Formula; Space group; Case; Theory; Result
Mg2SiO4; Fd-3m; -3% uniaxial strain along [111]; DFT (LDA); "strain energy 8.834 meV/atom; σ_uniaxial (tensile > 0) -9.883 GPa"
BiAgOTe; P4/nmm; shear strain of +2.25% between the [001] and [110] directions; MS-B86bl; "strain energy 0.736 meV/atom; τ 0.571 GPa"
rubidium lithium tungsten oxide RbLiWO4; I-4; [001] axis strained by -3.6%, remaining dimensions unchanged; DFT (r2SCAN); "strain energy 2.419 meV/atom; σ_uniaxial (tensile > 0) -1.245 GPa"
8H-SiC; P63mc; ε_biax = +0.5% in the (0001) plane; DFT (r2SCAN); "strain energy 0.957 meV/atom; mean in-plane stress (negative in compression) 3.056 GPa"
magnesium zinc sulfide MgZn2S3; P3m1; ε_biax = -0.5% in the (0001) plane; DFT (r2SCAN); "strain energy 0.505 meV/atom; mean in-plane stress (negative in compression) -0.721 GPa"
Ga2BN2P; Imm2; ε_[001] = +2%, uniaxial; N12; "strain energy 3.414 meV/atom; σ_uniaxial (tensile > 0) 4.968 GPa"
L12 Ni3Ge; -; ε_[111] = +1.6%, uniaxial; PET-OMat-S (machine-learned potential); "strain energy 2.430 meV/atom; σ_uniaxial (tensile > 0) 4.231 GPa"
YLuV2Se8; I-4; +1.5% biaxial strain in the (001) plane; TM; "strain energy 3.449 meV/atom; mean in-plane stress (negative in compression) 1.489 GPa"
GaBP2; R3m; +3% equibiaxial strain in (0001), other strain components zero; PET-OMAD-S+D3(BJ) (machine-learned potential); "strain energy 21.02 meV/atom; mean in-plane stress (negative in compression) 6.888 GPa"
NaHS; I4/m; ε_biax = -2.4% in the (001) plane; DFT (LDA); "strain energy 4.302 meV/atom; mean in-plane stress (negative in compression) -1.925 GPa"
Sn2GeSi; P3m1; ε_biax = -0.75% in the (11-20) plane; PET-OMAD-S (machine-learned potential); "strain energy 0.861 meV/atom; mean in-plane stress (negative in compression) -0.672 GPa"
magnesium zinc oxide MgZn4O5; I4/mmm; ε_biax = +0.75% in the (100) plane; DFT (r2SCAN); "strain energy 1.226 meV/atom; mean in-plane stress (negative in compression) 2.539 GPa"
magnesium beryllium zinc sulfide MgBe2ZnS4; P-42m; ε_biax = +1% in the (001) plane; rSCAN; "strain energy 1.149 meV/atom; mean in-plane stress (negative in compression) 1.101 GPa"
NH4At; Imm2; +2% equibiaxial strain in (001), other strain components zero; PET-MAD-S 1.6 (machine-learned potential); "strain energy 0.935 meV/atom; mean in-plane stress (negative in compression) 0.403 GPa"
HgCd4S3Te2; R3m; shear strain of +2.25% between the [11-20] and [1-100] directions; PET-OMat-S (machine-learned potential); "strain energy 0.809 meV/atom; τ 0.381 GPa"
rubidium indium selenide RbInSe; Cmcm; [010] axis strained by +2%, remaining dimensions unchanged; DFT (PBEsol); "strain energy 1.703 meV/atom; σ_uniaxial (tensile > 0) 0.783 GPa"
scandium gallium nitride ScGaN2; P3m1; ε_[1-100] = -4.5%, uniaxial; DFT (r2SCAN); "strain energy 15.32 meV/atom; σ_uniaxial (tensile > 0) -8.155 GPa"
In3AgSb2Te2; P-4m2; ε_biax = +1% in the (001) plane; DFT (PBEsol); "strain energy 1.022 meV/atom; mean in-plane stress (negative in compression) 0.468 GPa"
thortveitite (Sc2Si2O7); -; ε_biax = -1.5% in the (100) plane; r2SCAN+D3(BJ)-ATM; "strain energy 4.252 meV/atom; mean in-plane stress (negative in compression) -3.983 GPa"
W; Im-3m; +0.75% uniaxial strain along [110]; spline MEAM (force field); "strain energy 1.154 meV/atom; σ_uniaxial (tensile > 0) 3.034 GPa"
molybdenum arsenide MoAs2; C2/m; ε_biax = -1.6% in the (001) plane; PET-MAD-S 1.6 (machine-learned potential); "strain energy 6.957 meV/atom; mean in-plane stress (negative in compression) -4.214 GPa"
rhombohedral Al4C3; R-3m; ε_[11-20] = +2.4%, uniaxial; DFT (r2SCAN); "strain energy 5.887 meV/atom; σ_uniaxial (tensile > 0) 6.837 GPa"
black P; Cmce; -2.25% uniaxial strain along [100]; HSE06+D3(BJ); "strain energy 5.239 meV/atom; σ_uniaxial (tensile > 0) -4.322 GPa"
KIF2; P63/mmc; +1.5% biaxial strain in the (10-10) plane; LDA+SOC; "strain energy 1.137 meV/atom; mean in-plane stress (negative in compression) 0.511 GPa"
potassium rubidium thallium oxide KRbTl2O2; Cm; -2.4% equibiaxial strain in (010), other strain components zero; DFT (PBEsol); "strain energy 5.071 meV/atom; mean in-plane stress (negative in compression) -1.500 GPa"
Zn3S2Te; I-4m2; +2.4% biaxial strain in the (001) plane; DFT (PBEsol); "strain energy 5.482 meV/atom; mean in-plane stress (negative in compression) 1.837 GPa"
SnBe2GeP4; I-4; ε_biax = -1% in the (001) plane; PET-OMat-S+D3(BJ) (machine-learned potential); "strain energy 1.660 meV/atom; mean in-plane stress (negative in compression) -1.492 GPa"
Mg3Hf2TiIr3Ga3; Imm2; +1.2% biaxial strain in the (001) plane; vdW-DF2; "strain energy 0.359 meV/atom; mean in-plane stress (negative in compression) 0.322 GPa"
rock-salt TiC; Fm-3m; +1.5% uniaxial strain along [001]; GFN1-xTB (tight binding); "strain energy 2.402 meV/atom; σ_uniaxial (tensile > 0) 5.052 GPa"
LaNb2Ru3; P4/mmm; +0.8% biaxial strain in the (100) plane; SevenNet-0 (machine-learned potential); "strain energy 0.957 meV/atom; mean in-plane stress (negative in compression) 1.070 GPa"
CsC2O2; C2/m; ε_[010] = -1.2%, uniaxial; DFT (r2SCAN); "strain energy 0.238 meV/atom; σ_uniaxial (tensile > 0) -0.338 GPa"
stannite SnCdAg2Se4; -; ε_biax = +4.5% in the (110) plane; DFT (r2SCAN); "strain energy 25.70 meV/atom; mean in-plane stress (negative in compression) 3.237 GPa"